First-principles data

Q: What does r2SCAN give for the (100) surface of TaAsO5 (space group P4/n) (10.0 Å film)?
A: The surface energy is 1.34 J/m2.